First-principles data

Within HSE, 84R-SiC in R3m, No. 160 is found to have a calculated band gap of 2.87 eV. Experimentally, SiC (6H, P63mc) has a band gap of 2.86 eV (298 K, indirect).